Computed values

SnBaK₂I₆ (R3), uniaxial strain ε = +1.6% along [112̄0] by PBEsol (remark: without LO-TO splitting) → highest zone-center phonon frequency 108 cm⁻¹
TaHf₂Se₄Te₂ (P3m1), uniaxial strain ε = +1% along [11̄00] by rVV10 (remark: without LO-TO splitting) → highest zone-center phonon frequency 216 cm⁻¹
Al₂NP (R3m) by SevenNet-l3i5 (machine-learned potential) (remark: without LO-TO splitting) → highest zone-center phonon frequency 594 cm⁻¹
MoNi5 (Cmmm) by r2SCAN (remark: without LO-TO splitting) → highest zone-center phonon frequency 271 cm⁻¹